Relaxed structures from a DFT study of a Si vacancy near the interface of SiO2 on 4H-SiC(1-100)

They can include metastable forms and reference structures, such as a clean host or a free molecule. Learned potentials proposed many of the starting structures, and made any amorphous part.

A periodic cell (C80H4O69Si111, charge -3, net moment 1 μB), relaxed in r2SCAN:
264
Lattice="12.3112 0 0 0 10.0772 0 -0.1149 0.7693 25.09" pbc="T T T"
Si 7.632 5.175 0.188
Si 4.537 5.282 0.169
C 7.77 7.079 0.2
C 1.496 7.187 0.228
C 4.611 7.196 0.151
H 3.042 10.034 0.163
Si 10.757 5.147 0.348
Si 1.486 5.296 0.308
C 10.751 7.038 0.37
C 6.082 4.579 1.04
Si 6.105 2.694 1.132
Si 3.035 2.784 1.112
C 9.161 4.543 1.116
Si 3.062 7.766 1.128
Si 6.171 7.775 1.055
Si 9.192 2.699 1.221
Si 12.303 2.653 1.155
C -0.002 4.538 1.162
C 3.042 4.678 1.169
Si 9.223 7.761 1.199
Si 12.289 7.762 1.186
C 3.051 9.634 1.185
C 12.242 9.641 1.184
C 6.175 9.658 1.15
C 9.2 9.656 1.171
Si 1.509 0.196 2.041
Si 4.599 0.206 2.021
C 1.538 2.089 2.016
C 4.558 2.104 1.989
Si 7.672 0.191 2.091
Si 10.732 0.188 2.097
C 7.641 2.087 2.054
C 10.751 2.083 2.058
C 6.158 7.117 2.838
Si 6.118 5.218 2.875
Si 9.189 5.213 2.916
Si 12.292 5.201 2.948
Si 3.054 5.251 2.943
C -0.014 7.102 2.93
C 3.063 7.138 2.895
C 9.216 7.109 2.935
Si 1.522 2.707 3.815
Si 4.579 2.71 3.798
Si 7.659 2.705 3.828
Si 10.749 2.703 3.833
C 1.522 4.595 3.826
C 4.592 4.6 3.791
C 7.652 4.592 3.786
C 10.737 4.589 3.8
Si 1.528 7.746 3.819
Si 7.672 7.734 3.813
Si 10.757 7.73 3.837
Si 4.608 7.752 3.777
C 1.51 9.636 3.808
C 4.602 9.641 3.79
C 7.675 9.623 3.834
C 10.745 9.62 3.841
Si -0.022 0.184 4.725
Si 3.056 0.182 4.704
Si 6.131 0.185 4.712
Si 9.211 0.177 4.739
C -0.02 2.081 4.694
C 3.053 2.08 4.689
C 6.118 2.079 4.677
C 9.207 2.076 4.7
C 4.6 7.122 5.54
Si 1.514 5.225 5.617
Si 4.597 5.226 5.586
Si 7.666 5.223 5.589
Si 10.744 5.222 5.599
C 1.532 7.119 5.575
C 7.673 7.114 5.567
C 10.757 7.112 5.586
Si 3.05 2.704 6.48
Si 6.134 2.701 6.465
Si 9.214 2.701 6.494
Si 12.28 2.705 6.487
C 3.06 4.594 6.485
C 6.126 4.587 6.451
C 9.21 4.587 6.46
C 12.278 4.591 6.48
Si -0.01 7.737 6.486
Si 3.07 7.736 6.486
Si 6.133 7.739 6.464
Si 9.216 7.732 6.497
C -0.021 9.628 6.48
C 3.055 9.628 6.471
C 6.135 9.629 6.465
C 9.219 9.623 6.489
C 1.503 2.076 7.349
C 4.595 2.074 7.322
C 7.67 2.067 7.338
C 10.756 2.076 7.376
Si 7.679 10.249 7.384
Si 1.51 10.255 7.384
Si 4.599 10.252 7.368
Si 10.755 10.255 7.405
Si 6.141 5.232 8.244
C -0.008 7.12 8.223
C 6.14 7.116 8.193
C 9.222 7.109 8.237
Si 3.062 5.225 8.294
Si 9.215 5.222 8.27
Si 12.257 5.235 8.289
C 3.077 7.116 8.258
Si 1.487 2.698 9.136
Si 4.607 2.705 9.093
Si 7.677 2.7 9.127
C 1.493 4.587 9.143
C 7.667 4.569 9.076
C 4.606 9.609 9.123
C 7.684 9.618 9.134
Si 10.747 2.708 9.188
C 4.617 4.593 9.162
C 10.729 4.581 9.185
Si 1.517 7.728 9.156
Si 4.649 7.716 9.162
Si 7.686 7.716 9.178
Si 10.751 7.721 9.196
C 1.506 9.623 9.151
C 10.762 9.628 9.161
C 3.058 2.042 9.907
C 6.119 2.061 9.958
C 9.201 2.061 10.01
Si 3.066 10.215 10.017
Si 6.149 10.247 10.013
C -0.011 2.09 10.1
Si 9.218 10.224 10.072
Si -0.033 10.257 10.093
Si 7.657 5.28 10.832
C 7.556 7.06 10.811
C 10.893 7.087 10.837
Si 1.476 5.249 10.924
C 1.559 7.13 10.928
Si 4.674 5.238 10.996
Si 10.715 5.32 11.008
C 4.674 7.122 10.952
Si 3.04 2.694 11.61
Si 6.081 2.678 11.723
C 3.039 4.58 11.738
Si 9.212 2.688 11.796
C 9.129 4.564 11.757
Si 3.127 7.684 11.773
Si 12.244 7.736 11.768
Si 6.292 7.775 11.841
C 3.076 9.562 11.8
C 6.151 9.666 11.769
Si -0.017 2.757 11.93
C 6.211 4.537 11.856
C -0.044 4.638 11.928
C -0.022 9.614 11.88
C 9.214 9.849 11.875
C 1.614 2.031 12.639
C 4.52 2.074 12.583
C 7.605 2.121 12.65
Si 4.608 10.252 12.646
C 10.745 2.083 12.71
Si 1.555 10.203 12.676
Si 7.643 10.314 12.721
Si 10.753 10.262 12.8
O 8.71 4.966 13.13
O 3.273 6.915 13.246
O -0.006 7.107 13.296
Si 2.977 5.323 13.444
Si 7.176 4.487 13.499
O 6.507 7.49 13.467
Si 0.076 5.515 13.593
H 10.676 2.477 13.732
O 7.308 2.87 13.889
O 2.129 2.495 13.95
Si 3.772 2.762 14.101
O 9.196 7.607 14.116
H 4.615 9.807 14.056
O 1.554 5.217 14.202
O 1.683 9.701 14.224
O 7.552 9.755 14.237
O 3.993 4.389 14.33
Si 7.769 8.1 14.425
O 10.851 9.936 14.409
O 11.386 5.1 14.804
O 6.641 5.117 14.869
O 4.197 2.076 15.486
Si 1.672 8.992 15.661
O 2.707 7.733 15.777
Si 11.096 9.419 15.907
O 0.153 8.52 16
O 7.411 7.956 16.075
Si 11.296 4.721 16.355
Si 6.085 5.184 16.361
O 5.009 6.401 16.442
O 10.982 3.129 16.474
O 9.86 8.789 16.714
O 11.493 0.619 16.845
Si 3.947 7.538 16.809
O 2.207 10.101 16.752
Si 4.173 2.862 16.892
O 5.458 3.81 16.976
O 2.923 3.881 17.064
O 10.095 5.489 17.11
O 4.565 9.047 17.075
O 0.407 4.96 17.158
O 7.37 5.303 17.302
Si 8.389 8.414 17.269
Si 11.668 2.052 17.461
O 0.908 2.448 17.72
Si 3.531 10.175 17.686
Si 1.505 3.952 17.809
O 4.111 1.599 17.924
Si 8.759 5.598 18.012
O 7.696 9.704 18.061
O 3.262 7.117 18.236
O 8.625 7.193 18.386
O 11.017 2.192 18.941
O 8.87 4.425 19.174
O 3.159 9.629 19.18
O 1.812 4.356 19.354
Si 3.344 8.058 19.546
Si 8.002 10.263 19.555
O 9.582 9.87 19.659
O 7.871 1.845 19.836
O 4.83 7.851 20.149
Si 8.56 3.304 20.325
O 11.716 8.217 20.336
Si 11.277 2.21 20.53
O 2.11 7.643 20.489
O 7.028 9.378 20.575
Si 10.685 9.425 20.742
Si 1.213 4.375 20.846
O 0.202 3.126 21.02
O 0.397 5.777 21.035
O 11.546 0.693 21.058
O 9.909 2.849 21.114
Si 0.625 7.384 21.055
Si 6.117 8.107 21.085
O 6.936 6.707 21.234
O 7.771 4.209 21.458
O 2.445 4.179 21.922
O 9.708 8.995 21.948
Si 7.8 5.681 22.159
O 9.248 6.448 22.338
O 0.617 7.915 22.569
O 5.485 8.319 22.553
Si 9.391 7.909 23.065
O 2.937 8.978 23.114
Si 2.746 4.525 23.477
Si 1.406 8.799 23.647
Si 4.472 8.931 23.625
O 4.099 5.432 23.738
O 7.311 5.5 23.706
O 0.772 10.315 23.677
O 4.972 10.498 23.727
O 7.651 0.903 23.851
O 10.498 0.876 23.883
O 1.46 5.436 23.889
O 8.011 8.253 23.895
H 10.7 5.508 24.024
O 10.667 8.133 24.043
O 2.862 3.272 24.544
Si 11.986 1.042 24.565
Si 6.177 1.119 24.554
Si 9.074 1.208 24.601
O 5.964 2.73 24.734
O -0.088 2.662 24.755
O 9.083 2.832 24.803

A periodic cell (C80H4O69Si111, charge -3, net moment 1 μB), relaxed in r2SCAN:
264
Lattice="12.3112 0 0 0 10.0772 0 -0.1149 0.7693 25.09" pbc="T T T"
Si 7.595 5.206 0.196
Si 4.498 5.275 0.201
C 1.424 7.168 0.228
C 4.553 7.181 0.186
H 2.985 10.018 0.18
Si 1.427 5.278 0.305
C 10.689 7.017 0.338
Si 10.689 5.129 0.35
C 7.608 7.018 0.463
C 6.036 4.559 1.047
Si 6.048 2.684 1.143
Si 2.98 2.773 1.121
C 9.11 4.529 1.141
Si 2.994 7.749 1.129
Si 9.137 7.744 1.136
Si 6.085 7.756 1.135
Si 12.24 2.636 1.164
Si 9.139 2.687 1.225
C 12.252 4.522 1.169
C 2.983 4.665 1.179
Si 12.209 7.737 1.19
C 2.989 9.618 1.203
C 6.11 9.645 1.187
C 9.142 9.643 1.183
C 12.177 9.619 1.2
Si 1.444 0.179 2.049
Si 4.538 0.194 2.037
C 1.479 2.073 2.026
C 4.498 2.09 2.006
Si 7.619 0.177 2.101
Si 10.666 0.169 2.11
C 7.587 2.074 2.067
C 10.694 2.067 2.082
Si 2.992 5.237 2.947
Si 6.064 5.21 2.879
Si 9.137 5.21 2.915
C 2.993 7.126 2.908
C 6.064 7.108 2.917
C 9.175 7.106 2.93
Si 12.231 5.187 2.953
C 12.23 7.088 2.951
Si 1.464 2.692 3.821
Si 4.52 2.695 3.802
Si 7.608 2.695 3.831
Si 10.692 2.692 3.847
C 1.462 4.58 3.837
C 4.532 4.582 3.796
C 7.601 4.583 3.798
C 10.679 4.58 3.826
Si 1.459 7.733 3.822
Si 4.531 7.739 3.8
Si 7.628 7.719 3.81
C 1.449 9.623 3.827
C 4.54 9.629 3.814
Si 10.687 7.718 3.856
C 7.625 9.611 3.853
C 10.686 9.609 3.868
Si 2.998 0.17 4.714
Si 6.079 0.172 4.715
Si 12.23 0.173 4.741
C 2.995 2.065 4.702
C 6.065 2.064 4.685
C 9.15 2.066 4.728
C 12.236 2.07 4.714
Si 9.154 0.164 4.762
Si 1.453 5.211 5.618
Si 4.536 5.208 5.575
Si 7.617 5.21 5.587
Si 10.686 5.212 5.617
C 1.464 7.106 5.586
C 4.53 7.105 5.557
C 7.633 7.101 5.577
C 10.686 7.104 5.637
C 6.069 4.563 6.438
Si 6.084 7.728 6.422
Si 2.997 2.683 6.482
Si 6.082 2.677 6.462
Si 9.162 2.691 6.514
Si 12.228 2.694 6.498
C 3.004 4.574 6.484
C 9.15 4.584 6.497
C 12.223 4.582 6.501
Si 3.003 7.721 6.475
Si 12.242 7.73 6.506
C 3.005 9.612 6.49
C 6.093 9.614 6.479
C 9.165 9.612 6.532
C 12.236 9.621 6.508
Si 9.141 7.722 6.551
C 4.548 2.044 7.327
C 1.453 2.064 7.364
C 7.613 2.056 7.364
C 10.706 2.073 7.4
Si 1.464 10.245 7.397
Si 4.559 10.23 7.374
Si 7.627 10.237 7.416
Si 10.704 10.252 7.44
C 6.077 7.088 8.133
Si 6.068 5.197 8.201
C 3.013 7.093 8.239
Si 3.005 5.197 8.276
Si 9.152 5.214 8.306
Si 12.207 5.233 8.297
C 12.245 7.12 8.253
C 9.112 7.106 8.36
Si 1.444 2.686 9.143
Si 4.565 2.658 9.089
Si 7.626 2.685 9.144
C 4.565 4.535 9.13
C 1.447 4.577 9.148
C 7.577 4.569 9.089
Si 4.593 7.691 9.063
C 4.588 9.581 9.147
Si 10.7 2.713 9.202
C 10.681 4.589 9.209
Si 1.484 7.723 9.161
Si 7.493 7.742 9.188
Si 10.705 7.74 9.242
C 1.477 9.614 9.17
C 7.639 9.611 9.193
C 10.718 9.639 9.207
C 3.018 2.016 9.914
C 6.076 2.037 9.996
C 9.153 2.092 10.023
Si 3.048 10.193 10.024
C 12.261 2.096 10.12
Si 6.127 10.222 10.088
Si 12.253 10.263 10.111
Si 9.186 10.243 10.17
Si 7.464 5.214 10.832
C 4.905 6.988 10.765
C 6.703 7.003 10.832
Si 4.627 5.14 10.939
Si 1.464 5.25 10.916
C 1.65 7.128 10.932
C 10.912 7.099 10.88
Si 10.698 5.338 11.012
Si 3.02 2.671 11.611
C 3.013 4.556 11.721
C 9.044 4.671 11.74
Si 3.302 7.671 11.746
Si 6.048 2.639 11.761
Si 9.184 2.724 11.811
Si -0.028 7.765 11.783
C 3.131 9.537 11.81
Si -0.023 2.768 11.947
C 6.122 4.483 11.889
C -0.054 4.654 11.939
C -0.01 9.637 11.899
C 6.219 9.722 11.898
C 9.207 9.899 11.925
Si 6.718 7.969 12.365
C 4.492 2.063 12.589
C 1.611 2.021 12.659
C 7.593 2.206 12.725
Si 1.583 10.186 12.687
Si 4.619 10.264 12.707
C 10.744 2.154 12.76
Si 10.726 10.314 12.792
Si 7.738 10.446 12.8
O 8.655 5.025 13.128
O 3.391 6.877 13.192
O 0.007 7.137 13.313
O 8.118 7.725 13.3
Si 3.017 5.31 13.417
Si 7.129 4.515 13.513
Si 0.113 5.541 13.589
H 10.708 2.582 13.771
O 5.886 7.891 13.873
O 2.126 2.498 13.969
O 7.27 2.94 13.963
Si 3.771 2.753 14.106
H 4.532 9.926 14.133
O 1.597 5.257 14.183
O 1.745 9.708 14.239
O 4.019 4.378 14.311
O 10.84 9.856 14.402
O 7.56 9.974 14.402
Si 7.316 8.364 14.588
O 11.425 5.183 14.823
O 6.642 5.272 14.831
O 4.257 2.078 15.473
Si 1.788 9.012 15.683
O 2.814 7.744 15.792
Si 11.208 9.443 15.911
O 0.263 8.557 16.018
O 7.582 7.955 16.123
O 11.107 3.14 16.404
Si 11.405 4.735 16.363
Si 6.18 5.217 16.365
O 5.131 6.44 16.514
O 9.989 8.691 16.654
Si 4.053 7.575 16.837
O 2.325 10.115 16.773
O 11.523 0.644 16.854
Si 4.28 2.879 16.869
O 5.575 3.818 16.923
O 3.034 3.902 17.018
O 4.688 9.089 17.042
O 0.524 4.963 17.141
O 7.518 5.304 17.232
O 10.211 5.472 17.153
Si 11.764 2.089 17.438
Si 8.562 8.405 17.353
O 1.019 2.446 17.663
Si 3.66 10.205 17.699
Si 1.627 3.948 17.784
O 4.235 1.634 17.915
Si 8.863 5.557 18.044
O 7.876 9.684 18.114
O 3.405 7.185 18.278
O 8.746 7.158 18.414
O 11.115 2.306 18.899
O 8.929 4.392 19.187
O 3.337 9.668 19.199
O 1.976 4.323 19.317
Si 3.61 8.111 19.595
O 9.811 9.898 19.623
Si 8.21 10.243 19.626
O 8.015 1.814 19.865
O 12.204 8.389 20.022
O 5.135 7.954 20.076
Si 8.655 3.285 20.376
Si 11.404 2.278 20.494
O 2.465 7.656 20.624
Si 11.055 9.442 20.565
O 7.284 9.361 20.661
Si 1.342 4.441 20.796
O 11.792 0.769 20.939
O 0.591 5.878 20.872
O 0.279 3.246 20.978
Si 0.893 7.472 20.951
O 10.028 2.838 21.122
Si 6.325 8.115 21.191
O 7.027 6.654 21.261
O 7.852 4.167 21.489
O 10.321 8.718 21.744
O 2.518 4.217 21.916
Si 7.931 5.661 22.191
O 9.428 6.31 22.248
O 0.672 7.949 22.466
O 5.452 8.297 22.542
Si 9.576 7.86 22.867
O 2.914 8.987 23.174
O 8.162 8.362 23.307
Si 2.738 4.53 23.49
Si 1.367 8.791 23.644
Si 4.461 8.901 23.642
O 7.4 5.479 23.723
O 0.721 10.301 23.691
O 4.938 10.472 23.744
O 4.079 5.436 23.768
O 10.439 0.832 23.878
O 7.588 0.914 23.874
O 1.427 5.419 23.884
H 10.632 5.437 24.047
O 10.748 8.057 24.021
Si 11.92 1.012 24.573
Si 6.126 1.097 24.581
Si 9.019 1.176 24.605
O 2.824 3.268 24.551
O 12.157 2.633 24.771
O 5.894 2.708 24.758
O 9.056 2.804 24.818

A periodic cell (C80H4O69Si111, charge -2), relaxed in r2SCAN:
264
Lattice="12.3112 0 0 0 10.0772 0 -0.1149 0.7693 25.09" pbc="T T T"
Si 7.633 5.174 0.189
Si 4.54 5.281 0.171
C 7.772 7.078 0.202
C 1.499 7.186 0.233
C 4.613 7.195 0.154
H 3.045 10.032 0.167
Si 10.759 5.146 0.349
Si 1.488 5.295 0.31
C 10.753 7.037 0.373
C 6.085 4.579 1.046
Si 6.106 2.694 1.134
Si 3.037 2.784 1.115
C 9.163 4.543 1.121
Si 3.065 7.765 1.129
Si 6.173 7.775 1.055
Si -0.006 2.652 1.157
Si 9.194 2.699 1.222
C 0 4.538 1.167
C 3.045 4.678 1.175
Si 9.224 7.761 1.199
Si 12.291 7.762 1.186
C 3.053 9.633 1.19
C 12.244 9.641 1.188
C 6.177 9.658 1.154
C 9.202 9.656 1.174
Si 1.51 0.196 2.042
Si 4.601 0.205 2.022
C 1.54 2.088 2.021
C 4.561 2.103 1.995
Si 7.674 0.191 2.09
Si 10.733 0.188 2.096
C 7.643 2.087 2.059
C 10.753 2.083 2.063
C 6.159 7.117 2.844
Si 6.12 5.217 2.876
Si 9.191 5.212 2.916
Si 12.294 5.201 2.948
Si 3.056 5.25 2.945
C -0.012 7.102 2.935
C 3.065 7.138 2.903
C 9.218 7.109 2.939
Si 1.524 2.706 3.816
Si 4.58 2.709 3.798
Si 7.661 2.704 3.828
Si 10.751 2.702 3.834
C 1.523 4.595 3.832
C 4.594 4.599 3.797
C 7.654 4.592 3.791
C 10.738 4.59 3.806
Si 1.529 7.746 3.82
Si 7.674 7.734 3.811
Si 10.759 7.731 3.835
Si 4.611 7.752 3.779
C 1.511 9.635 3.813
C 4.604 9.641 3.796
C 7.677 9.623 3.838
C 10.746 9.621 3.845
Si -0.021 0.184 4.724
Si 3.058 0.182 4.704
Si 6.133 0.185 4.711
Si 9.212 0.178 4.737
C -0.019 2.081 4.699
C 3.054 2.079 4.694
C 6.12 2.079 4.682
C 9.209 2.076 4.706
Si 1.515 5.224 5.617
Si 4.597 5.225 5.585
Si 7.667 5.222 5.587
Si 10.746 5.222 5.597
C 1.532 7.118 5.584
C 4.603 7.121 5.551
C 7.675 7.114 5.572
C 10.758 7.112 5.592
Si -0.029 2.703 6.487
Si 3.051 2.702 6.479
Si 6.133 2.7 6.464
Si 9.216 2.7 6.494
C 3.061 4.593 6.49
C 6.127 4.586 6.455
C 9.212 4.588 6.467
C 12.278 4.591 6.487
Si -0.011 7.739 6.485
Si 3.071 7.737 6.485
Si 6.137 7.74 6.464
Si 9.216 7.735 6.488
C -0.022 9.628 6.486
C 3.056 9.628 6.475
C 6.138 9.628 6.472
C 9.22 9.624 6.494
C 4.596 2.073 7.326
C 7.671 2.069 7.344
C 1.504 2.076 7.354
C 10.757 2.078 7.382
Si 1.512 10.256 7.383
Si 4.599 10.252 7.366
Si 7.68 10.254 7.381
Si 10.755 10.259 7.404
Si 6.136 5.223 8.239
C -0.008 7.118 8.233
C 6.144 7.112 8.206
C 9.222 7.11 8.241
Si 3.062 5.222 8.291
Si 9.215 5.219 8.267
Si 12.261 5.228 8.286
C 3.078 7.115 8.263
Si 1.488 2.695 9.136
Si 4.605 2.701 9.093
Si 7.676 2.695 9.127
C 1.493 4.585 9.147
C 7.665 4.57 9.081
C 4.606 9.609 9.126
C 7.685 9.625 9.139
Si 10.749 2.702 9.19
C 4.617 4.59 9.166
C 10.728 4.584 9.194
Si 1.521 7.733 9.154
Si 4.646 7.721 9.158
Si 7.689 7.737 9.153
Si 10.751 7.735 9.168
C 1.506 9.624 9.155
C 10.76 9.63 9.168
C 3.058 2.041 9.912
C 6.118 2.062 9.964
C 9.202 2.064 10.016
Si 3.066 10.216 10.018
Si 6.145 10.25 10.014
C -0.011 2.089 10.105
Si 9.218 10.226 10.087
Si -0.03 10.258 10.095
Si 7.652 5.25 10.835
C 7.543 7.064 10.812
C 10.905 7.074 10.83
Si 1.478 5.242 10.924
C 1.552 7.129 10.929
C 4.689 7.114 10.946
Si 4.668 5.227 10.994
Si 10.716 5.286 11.011
Si 3.04 2.693 11.614
Si 6.078 2.671 11.729
C 3.038 4.582 11.742
Si 9.21 2.677 11.804
C 9.124 4.57 11.777
Si 3.131 7.69 11.781
Si 12.256 7.752 11.797
C 3.077 9.562 11.803
C 6.149 9.673 11.774
Si -0.017 2.75 11.933
C 6.209 4.537 11.863
C -0.046 4.639 11.93
Si 6.277 7.8 11.87
C -0.024 9.618 11.889
C 9.212 9.83 11.878
C 1.615 2.035 12.645
C 4.518 2.077 12.591
C 7.602 2.12 12.657
C 10.742 2.09 12.717
Si 1.558 10.206 12.688
Si 4.605 10.259 12.657
Si 7.652 10.312 12.724
Si 10.738 10.257 12.809
O 8.707 4.963 13.142
O 3.281 6.917 13.245
O -0.029 7.104 13.306
Si 2.981 5.325 13.45
Si 7.169 4.483 13.518
O 6.496 7.493 13.477
Si 0.072 5.51 13.605
H 10.681 2.475 13.745
O 7.3 2.865 13.892
O 2.126 2.503 13.953
O 9.18 7.641 13.988
Si 3.77 2.765 14.115
H 4.617 9.807 14.064
O 1.555 5.226 14.198
O 1.697 9.702 14.228
O 7.547 9.764 14.245
O 3.997 4.392 14.33
Si 7.769 8.114 14.419
O 10.854 9.937 14.415
O 11.382 5.089 14.807
O 6.645 5.123 14.879
O 4.197 2.077 15.493
Si 1.693 8.994 15.671
O 2.728 7.735 15.773
Si 11.119 9.422 15.916
O 0.173 8.52 15.993
O 7.462 7.927 16.058
Si 11.302 4.707 16.365
Si 6.092 5.183 16.379
O 10.992 3.117 16.476
O 5.022 6.404 16.451
O 9.88 8.762 16.69
Si 3.957 7.537 16.822
O 2.225 10.102 16.756
O 11.504 0.614 16.857
Si 4.179 2.858 16.906
O 5.466 3.804 16.976
O 2.931 3.879 17.072
O 10.098 5.48 17.105
O 4.578 9.044 17.085
O 0.417 4.953 17.153
O 7.38 5.299 17.311
Si 8.416 8.402 17.274
Si 11.678 2.049 17.476
O 0.918 2.444 17.726
Si 3.544 10.171 17.702
Si 1.513 3.949 17.82
O 4.125 1.595 17.933
Si 8.771 5.586 18.024
O 7.716 9.692 18.047
O 3.259 7.116 18.239
O 8.644 7.184 18.388
O 11.023 2.189 18.949
O 8.883 4.414 19.179
O 3.164 9.622 19.189
O 1.813 4.357 19.361
Si 8.01 10.253 19.549
Si 3.344 8.05 19.556
O 9.59 9.857 19.653
O 7.88 1.835 19.831
O 4.831 7.837 20.151
Si 8.565 3.292 20.332
O 11.716 8.206 20.341
Si 11.282 2.202 20.542
O 2.109 7.633 20.494
O 7.03 9.367 20.559
Si 10.687 9.416 20.745
Si 1.214 4.37 20.856
O 0.207 3.117 21.027
O 0.397 5.768 21.046
O 11.549 0.683 21.062
O 9.912 2.837 21.124
Si 0.623 7.376 21.062
Si 6.12 8.1 21.084
O 6.94 6.702 21.236
O 7.775 4.203 21.459
O 2.449 4.174 21.927
O 9.704 8.992 21.95
Si 7.802 5.675 22.162
O 9.249 6.443 22.346
O 0.617 7.912 22.576
O 5.491 8.322 22.552
Si 9.391 7.907 23.067
O 2.939 8.973 23.116
Si 2.75 4.521 23.48
Si 1.409 8.798 23.648
Si 4.475 8.93 23.624
O 4.102 5.428 23.745
O 7.311 5.494 23.71
O 0.777 10.314 23.683
O 4.972 10.496 23.732
O 7.652 0.903 23.854
O 10.501 0.875 23.887
O 1.463 5.432 23.895
O 8.012 8.253 23.899
H 10.702 5.504 24.027
O 10.666 8.133 24.046
Si 11.989 1.042 24.565
Si 6.178 1.119 24.554
Si 9.076 1.208 24.6
O 2.865 3.269 24.551
O 5.966 2.729 24.739
O -0.086 2.661 24.76
O 9.086 2.831 24.807
